Computed values

Formula & System & Theory & Remark & C 1s BE (vs. E_vac of the adsorbate-free surface, one-point calibration to experiment) [eV] \\
\hline
α-cristobalite SiO2(101) with 4.9 single silanols per nm² & C atom (in C10H29N4Ta; bonded to N and 3 C) of reacted Ta(NtBu)(NMe2)3 (turned into C10H29N4Ta (with H2 from the slab, on O)), coverage 0.61 per nm² & HSE06 ΔSCF on r2SCAN+rVV10 geometries & its lab check passed, but had no case like this; other products may be lower & 291.75 \\